According to r²SCAN (VASP, relaxed), Sn substituting for Si in atomic layer 2 of the interface between amorphous Ni0.50Si0.50 and Si (site 4, coordinated by 1 Ni and 4 Si, sample 2) has a segregation energy E_seg from the bulk of 0.113 eV, a change in electron Schottky barrier height of -0.106 eV and a volume expansion caused by the dopant of 8.68 Å^3.
According to PET-MAD (a learned potential), the O-covered Pt–Ir–Pt(111) surface under a strain of +0.5% has an E_ad of O at 1/4 ML coverage of -2.13 eV, an incremental adsorption energy of O from 1/4 to 1/2 ML coverage of -1.52 eV, a differential adsorption energy of oxygen on going from 1/2 to 1 monolayer of -0.475 eV and an O–surface stretching frequency at 1/4 ML of 452 1/cm.
At the LDA (SIESTA, on a learned potential's structure, single-ζ) level, a Σ17(410) grain boundary in Mo with S for its roomy atom and S for its tight atom shows a specific resistance of 1.006 fΩ m².
At the HSE06 (our DFT code) level, oxygen chemisorbed on a one-atom-thick aluminum overlayer on the (0001) face of rhenium shows an E_ad of O at 1/4 ML coverage of -4.52 eV, an incremental adsorption energy of O from 1/4 to 1/2 ML coverage of -4.17 eV, a differential adsorption energy of oxygen on going from 1/2 to 1 monolayer of -4.78 eV and a work function change at 1/4 ML of 0.52 eV.
At the PET-MAD (a learned potential, unrelaxed) level, Sb_Ge on the film side of the a-Ti0.50Ge0.50/Ge contact (sample 2, site 12, coordinated by 7 Ti) shows a segregation energy E_seg from the bulk of -0.616 eV.
According to r²SCAN (VASP, on a learned potential's structure), Tl diffusion via the O–Si⁴⁺–O path at the SiO2/Si(001) interface (model A, around site 30, ∠Si–O–Si = 161° and 154°) has a total-energy change for the migration step of 0.0966 eV and an E_m of 0.437 eV.
According to PET-MAD (a learned potential), the C-doped Cu Σ11(332) GB (interstitial site 1 plus loose substitutional site, 2× cell) has a segregation energy per defect of -0.809 eV, a grain boundary energy per unit area of 0.336 J/m^2 and an excess volume ΔV/A of 0.506 angstrom.
At the PET-MAD (a learned potential) level, a Σ27(115) grain boundary in Cu with O in hole 1 and O in hole 2 and O in hole 3 shows a segregation energy per defect of -0.883 eV, a grain boundary energy per unit area of -1.78 J/m^2 and an excess volume ΔV/A of 1.50 angstrom.
At the PET-MAD (a learned potential) level, oxygen chemisorbed on a one-atom-thick platinum overlayer on the (111) face of palladium shows an E_ad of O at 1/4 ML coverage of -1.93 eV, an incremental adsorption energy of O from 1/4 to 1/2 ML coverage of -1.21 eV, a differential adsorption energy of oxygen on going from 1/2 to 1 monolayer of 0.00147 eV and an O–surface stretching frequency at 1/4 ML of 452 1/cm.
At the r²SCAN (VASP, relaxed, spin orbit: False) level, B substituting for Si in plane 3 (site 1, 4 Si neighbors) at the a-Hf0.50Si0.50/Si interface, sample 1 shows a segregation energy E_seg from the bulk of -0.522 eV, a change in electron Schottky barrier height of 0.585 eV and a volume expansion caused by the dopant of -11.2 Å^3.
According to r²SCAN (VASP, relaxed), S_Ge at the a-Ti0.62(Si,Ge)0.38/Si0.5Ge0.5 interface (layer 3, site 3, neighbors: 1 Ti + 1 Ge + 2 Si, sample 3) has a segregation energy E_seg from the bulk of -2.13 eV, a change in electron Schottky barrier height of -0.438 eV and a volume expansion caused by the dopant of -2.65 Å^3.
According to PET-MAD (a learned potential), S migration along the Si⁰-Si³⁺-O path at the Si(110)/SiO2 interface (model D, entry 13, Si-Si bond length 2.41 Å, Si-O-Si bond angle 127°) has a total-energy change for the migration step of 3.89 eV and an E_m of 4.23 eV.